DFT results

r2SCAN shifted to the HSE06 gap predicts that Li3Ga(BO3)2 [P-1] has an energy at which direct absorption first reaches 1 per micrometre of 6.63 eV, a calculated absorption onset relative to the band gap of 0.44 eV, an energy at which direct absorption first reaches 10 per micrometre of 7.66 eV, an α_direct at λ = 589 nm of 0.00 per μm and an ideal PCE at 0.5 μm absorber thickness (direct transitions only) of 0.0 %.
r2SCAN+rVV10 shifted to the HSE06 gap predicts that CsCeCdS3 [Cmcm] has an energy at which direct absorption first reaches 1 per micrometre of 3.48 eV, a calculated absorption onset relative to the band gap of 0.03 eV, an energy at which direct absorption first reaches 10 per micrometre of 5.55 eV, an α_direct at λ = 589 nm of 0.00 per μm and an ideal PCE at 0.5 μm absorber thickness (direct transitions only) of 0.4 %.
r2SCAN+rVV10 shifted to the HSE06 gap predicts that KMgZnBr5 [C2/c] has an energy at which direct absorption first reaches 1 per micrometre of 4.82 eV, a calculated absorption onset relative to the band gap of 0.06 eV, an energy at which direct absorption first reaches 10 per micrometre of 5.52 eV, an α_direct at λ = 589 nm of 0.00 per μm and an ideal PCE at 0.5 μm absorber thickness (direct transitions only) of 0.0 %.
r2SCAN shifted to the HSE06 gap gives Tl2CuPdF6 [I4/mmm] an energy at which direct absorption first reaches 1 per micrometre of 3.19 eV, a calculated absorption onset relative to the band gap of 0.01 eV, an energy at which direct absorption first reaches 10 per micrometre of 3.31 eV, an α_direct at λ = 589 nm of 0.00 per μm and an ideal PCE at 0.5 μm absorber thickness (direct transitions only) of 2.8 %.
r2SCAN shifted to the HSE06 gap predicts that Mg3(OH)2F4 [Pnnm] has an energy at which direct absorption first reaches 1 per micrometre of 7.92 eV, a calculated absorption onset relative to the band gap of 0.06 eV, an energy at which direct absorption first reaches 10 per micrometre of 9.03 eV, an α_direct at λ = 589 nm of 0.00 per μm and an ideal PCE at 0.5 μm absorber thickness (direct transitions only) of 0.0 %.
r2SCAN shifted to the HSE06 gap predicts that Ba2ZnO3 [C2/c] has an energy at which direct absorption first reaches 1 per micrometre of 4.61 eV, a calculated absorption onset relative to the band gap of 0.12 eV, an energy at which direct absorption first reaches 10 per micrometre of 5.57 eV, an α_direct at λ = 589 nm of 0.00 per μm and an ideal PCE at 0.5 μm absorber thickness (direct transitions only) of 0.0 %.
r2SCAN shifted to the HSE06 gap gives Ba2CaMg3F12 [R-3m] an energy at which direct absorption first reaches 1 per micrometre of 9.10 eV, a calculated absorption onset relative to the band gap of 0.23 eV, an energy at which direct absorption first reaches 10 per micrometre of 9.63 eV, an α_direct at λ = 589 nm of 0.00 per μm and an ideal PCE at 0.5 μm absorber thickness (direct transitions only) of 0.0 %.
r2SCAN shifted to the HSE06 gap predicts that CsNaC2 [Pbcm] has an energy at which direct absorption first reaches 1 per micrometre of 5.07 eV, a calculated absorption onset relative to the band gap of 0.52 eV, an energy at which direct absorption first reaches 10 per micrometre of 5.35 eV, an α_direct at λ = 589 nm of 0.00 per μm and an ideal PCE at 0.5 μm absorber thickness (direct transitions only) of 0.0 %.
r2SCAN shifted to the HSE06 gap predicts that delafossite LaCuO2 [R-3m] has an energy at which direct absorption first reaches 1 per micrometre of 3.99 eV, a calculated absorption onset relative to the band gap of 0.12 eV, an energy at which direct absorption first reaches 10 per micrometre of 4.20 eV, an α_direct at λ = 589 nm of 0.00 per μm and an ideal PCE at 0.5 μm absorber thickness (direct transitions only) of 0.0 %.
r2SCAN+rVV10 shifted to the HSE06 gap gives KCaAsS4 [P21/m] an energy at which direct absorption first reaches 1 per micrometre of 3.27 eV, a calculated absorption onset relative to the band gap of 0.27 eV, an energy at which direct absorption first reaches 10 per micrometre of 3.99 eV, an α_direct at λ = 589 nm of 0.00 per μm and an ideal PCE at 0.5 μm absorber thickness (direct transitions only) of 2.4 %.
r2SCAN shifted to the HSE06 gap predicts that K3LaBi2O6 [P-3m1] has an energy at which direct absorption first reaches 1 per micrometre of 4.39 eV, a calculated absorption onset relative to the band gap of 0.22 eV, an energy at which direct absorption first reaches 10 per micrometre of 4.46 eV, an α_direct at λ = 589 nm of 0.00 per μm and an ideal PCE at 0.5 μm absorber thickness (direct transitions only) of 0.0 %.
r2SCAN+U shifted to the HSE06 gap predicts that Tl2InMoF6 [Pmmn] has an energy at which direct absorption first reaches 1 per micrometre of 2.96 eV, a calculated absorption onset relative to the band gap of 0.18 eV, an energy at which direct absorption first reaches 10 per micrometre of 3.42 eV, an α_direct at λ = 589 nm of 0.00 per μm and an ideal PCE at 0.5 μm absorber thickness (direct transitions only) of 4.9 %.
r2SCAN+U+rVV10 shifted to the HSE06 gap gives lindbergite (MnC2O4·2H2O) an energy at which direct absorption first reaches 1 per micrometre of 3.97 eV, a calculated absorption onset relative to the band gap of 0.16 eV, an energy at which direct absorption first reaches 10 per micrometre of 5.50 eV, an α_direct at λ = 589 nm of 0.00 per μm and an ideal PCE at 0.5 μm absorber thickness (direct transitions only) of 0.0 %.
r2SCAN shifted to the HSE06 gap predicts that β-HgB4O7 has an energy at which direct absorption first reaches 1 per micrometre of 3.94 eV, a calculated absorption onset relative to the band gap of 0.39 eV, an energy at which direct absorption first reaches 10 per micrometre of 4.14 eV, an α_direct at λ = 589 nm of 0.00 per μm and an ideal PCE at 0.5 μm absorber thickness (direct transitions only) of 0.1 %.
r2SCAN+rVV10 shifted to the HSE06 gap predicts that BaHTe [R3m] has an energy at which direct absorption first reaches 1 per micrometre of 3.13 eV, a calculated absorption onset relative to the band gap of 0.33 eV, an energy at which direct absorption first reaches 10 per micrometre of 3.26 eV, an α_direct at λ = 589 nm of 0.00 per μm and an ideal PCE at 0.5 μm absorber thickness (direct transitions only) of 3.0 %.
r2SCAN+rVV10 shifted to the HSE06 gap predicts that CH3EuO7S [P41] has an energy at which direct absorption first reaches 1 per micrometre of 2.84 eV, a calculated absorption onset relative to the band gap of 0.01 eV, an energy at which direct absorption first reaches 10 per micrometre of 2.85 eV, an α_direct at λ = 589 nm of 0.00 per μm and an ideal PCE at 0.5 μm absorber thickness (direct transitions only) of 6.6 %.
r2SCAN shifted to the HSE06 gap gives BaGa2TiO6 [C2/c] an energy at which direct absorption first reaches 1 per micrometre of 5.02 eV, a calculated absorption onset relative to the band gap of 0.24 eV, an energy at which direct absorption first reaches 10 per micrometre of 5.82 eV, an α_direct at λ = 589 nm of 0.00 per μm and an ideal PCE at 0.5 μm absorber thickness (direct transitions only) of 0.0 %.
r2SCAN shifted to the HSE06 gap gives In3AlO6 [R-3] an energy at which direct absorption first reaches 1 per micrometre of 3.87 eV, a calculated absorption onset relative to the band gap of 0.53 eV, an energy at which direct absorption first reaches 10 per micrometre of 4.48 eV, an α_direct at λ = 589 nm of 0.00 per μm and an ideal PCE at 0.5 μm absorber thickness (direct transitions only) of 0.3 %.
r2SCAN+rVV10 shifted to the HSE06 gap predicts that C6H18N8O6S2 [P-1] has an energy at which direct absorption first reaches 1 per micrometre of 4.43 eV, a calculated absorption onset relative to the band gap of 0.19 eV, an energy at which direct absorption first reaches 10 per micrometre of 4.55 eV, an α_direct at λ = 589 nm of 0.00 per μm and an ideal PCE at 0.5 μm absorber thickness (direct transitions only) of 0.0 %.
r2SCAN shifted to the HSE06 gap + SOC gives Na2IrH5 [Pnma] an energy at which direct absorption first reaches 1 per micrometre of 3.88 eV, a calculated absorption onset relative to the band gap of 0.11 eV, an energy at which direct absorption first reaches 10 per micrometre of 4.70 eV, an α_direct at λ = 589 nm of 0.00 per μm and an ideal PCE at 0.5 μm absorber thickness (direct transitions only) of 0.1 %.
r2SCAN+rVV10 shifted to the HSE06 gap predicts that Ba3GeS5 [Pnma] has an energy at which direct absorption first reaches 1 per micrometre of 3.34 eV, a calculated absorption onset relative to the band gap of 0.17 eV, an energy at which direct absorption first reaches 10 per micrometre of 4.41 eV, an α_direct at λ = 589 nm of 0.00 per μm and an ideal PCE at 0.5 μm absorber thickness (direct transitions only) of 1.9 %.
r2SCAN shifted to the HSE06 gap gives Th2Te3O11 [P21/c] an energy at which direct absorption first reaches 1 per micrometre of 4.34 eV, a calculated absorption onset relative to the band gap of 0.11 eV, an energy at which direct absorption first reaches 10 per micrometre of 4.81 eV, an α_direct at λ = 589 nm of 0.00 per μm and an ideal PCE at 0.5 μm absorber thickness (direct transitions only) of 0.0 %.
r2SCAN shifted to the HSE06 gap predicts that Nd2(SO4)3 [C2/c] (remark: 4f levels left out) has an energy at which direct absorption first reaches 1 per micrometre of 7.39 eV, a calculated absorption onset relative to the band gap of 0.08 eV, an energy at which direct absorption first reaches 10 per micrometre of 7.73 eV, an α_direct at λ = 589 nm of 0.00 per μm and an ideal PCE at 0.5 μm absorber thickness (direct transitions only) of 0.0 %.
r2SCAN shifted to the HSE06 gap gives K5Eu2Si4O13F [P21/m] an energy at which direct absorption first reaches 1 per micrometre of 3.59 eV, a calculated absorption onset relative to the band gap of 0.25 eV, an energy at which direct absorption first reaches 10 per micrometre of 9.12 eV, an α_direct at λ = 589 nm of 0.00 per μm and an ideal PCE at 0.5 μm absorber thickness (direct transitions only) of 1.0 %.
r2SCAN+rVV10 shifted to the HSE06 gap predicts that Fr4KBr5 [I4/m] has an energy at which direct absorption first reaches 1 per micrometre of 5.12 eV, a calculated absorption onset relative to the band gap of 0.09 eV, an energy at which direct absorption first reaches 10 per micrometre of 5.96 eV, an α_direct at λ = 589 nm of 0.00 per μm and an ideal PCE at 0.5 μm absorber thickness (direct transitions only) of 0.0 %.
r2SCAN shifted to the HSE06 gap predicts that Ag2WO4 [Pnnm] has an energy at which direct absorption first reaches 1 per micrometre of 3.44 eV, a calculated absorption onset relative to the band gap of 0.54 eV, an energy at which direct absorption first reaches 10 per micrometre of 4.09 eV, an α_direct at λ = 589 nm of 0.00 per μm and an ideal PCE at 0.5 μm absorber thickness (direct transitions only) of 2.3 %.
r2SCAN shifted to the HSE06 gap gives NaLiBe2F6 [C2/c] an energy at which direct absorption first reaches 1 per micrometre of 10.06 eV, a calculated absorption onset relative to the band gap of 0.08 eV, an energy at which direct absorption first reaches 10 per micrometre of 10.81 eV, an α_direct at λ = 589 nm of 0.00 per μm and an ideal PCE at 0.5 μm absorber thickness (direct transitions only) of 0.0 %.
r2SCAN+rVV10 shifted to the HSE06 gap predicts that C2H9N4O5P [P-1] has an energy at which direct absorption first reaches 1 per micrometre of 6.40 eV, a calculated absorption onset relative to the band gap of 0.02 eV, an energy at which direct absorption first reaches 10 per micrometre of 6.42 eV, an α_direct at λ = 589 nm of 0.00 per μm and an ideal PCE at 0.5 μm absorber thickness (direct transitions only) of 0.0 %.
r2SCAN+rVV10 shifted to the HSE06 gap predicts that C2H6Br3InSe [Pnma] has an energy at which direct absorption first reaches 1 per micrometre of 4.29 eV, a calculated absorption onset relative to the band gap of 0.01 eV, an energy at which direct absorption first reaches 10 per micrometre of 4.48 eV, an α_direct at λ = 589 nm of 0.00 per μm and an ideal PCE at 0.5 μm absorber thickness (direct transitions only) of 0.0 %.
r2SCAN+rVV10 shifted to the HSE06 gap gives C7H5CaNO5 [P21/c] an energy at which direct absorption first reaches 1 per micrometre of 5.15 eV, a calculated absorption onset relative to the band gap of 0.02 eV, an energy at which direct absorption first reaches 10 per micrometre of 5.24 eV, an α_direct at λ = 589 nm of 0.00 per μm and an ideal PCE at 0.5 μm absorber thickness (direct transitions only) of 0.0 %.
r2SCAN+rVV10 shifted to the HSE06 gap gives C16H26NiO2S4 [P-1] an energy at which direct absorption first reaches 1 per micrometre of 3.44 eV, a calculated absorption onset relative to the band gap of 0.02 eV, an energy at which direct absorption first reaches 10 per micrometre of 4.10 eV, an α_direct at λ = 589 nm of 0.00 per μm and an ideal PCE at 0.5 μm absorber thickness (direct transitions only) of 1.1 %.
r2SCAN+rVV10 shifted to the HSE06 gap gives NaAg2PuCl6 [R-3] an energy at which direct absorption first reaches 1 per micrometre of 4.89 eV, a calculated absorption onset relative to the band gap of 1.35 eV, an energy at which direct absorption first reaches 10 per micrometre of 4.95 eV, an α_direct at λ = 589 nm of 0.00 per μm and an ideal PCE at 0.5 μm absorber thickness (direct transitions only) of 0.3 %.